Calculated properties

compound  symmetry  functional  result
ZnGeO3 ilmenite  -  r2SCAN shifted to the HSE06 gap  refractive index at 589 nm (E ⊥ c) 1.95; refractive index along the c axis at 589 nm 1.93
SrMn2CrF8  Cmmm  r2SCAN+U shifted to the HSE06 gap  refractive index n along [100] at λ = 589 nm 1.48; RI at 589 nm (along b) 1.48; refractive index along the c axis at 589 nm 1.51